D022 Al3V, Mn_Al defect (site 1 of 2), with 6.67% manganese | DFT (r2SCAN) | density of states within about 0.4 eV of the Fermi level: 0.352 states/eV per atom | spin polarisation near the Fermi level: -24.95 % | net spin moment of the cell: 6.002 μB | largest spin moment on one atom: 3.672 μB
Mo3S6Se2Ti (No. 25), Vac_Se^0 defect, cell size N_atoms = 48 | rVV10 | density of states within about 0.4 eV of the Fermi level: 0.419 states/eV per atom